Computed values

[PBE] AuAgSn₈ in C222, at the lattice parameters of AuCuSn₈: calculated band gap Eg = 0.00 eV
[PBEsol] Ti4Si3Ge in Fmmm, -2.4% uniaxial strain along [001]: DOS within ~0.2 eV of EF = 0.571 states/eV per atom, energy difference ΔE with respect to the unstrained lattice = 2.353 meV atom⁻¹, σ (uniaxial, tension positive) = -2.074 GPa
[LDA] C (carbon), free-standing 2D crystal, uniaxial strain of +1.5% in the sheet plane, transverse to the shortest primitive vector: energy difference ΔE with respect to the unstrained lattice = 5.366 meV atom⁻¹, in-plane uniaxial stress (+ tensile, − compressive) = 5.179 N/m
[PBEsol+D3] Al₆P₅As in P3m1, P = 3 GPa: conduction-band effective mass = 0.31 m0
[r²SCAN] Cd₂AsI in P6̄m2: ΔHf = -0.27 eV atom⁻¹
[mBJ] Cd₃Zn₂S₅ in R3m: calculated band gap Eg = 2.73 eV
[GFN1-xTB (tight binding)] Si8CGe7 in C2, -0.75% biaxial strain in the (001) plane: energy difference ΔE with respect to the unstrained lattice = 1.097 meV atom⁻¹, average in-plane stress (tensile positive) = -1.126 GPa
[PBEsol+D3(BJ)] AlBAs₂ in I2₁2₁2₁, -1% uniaxial deformation along [001]: calculated lowest direct band-gap energy E_dir = 0.735 eV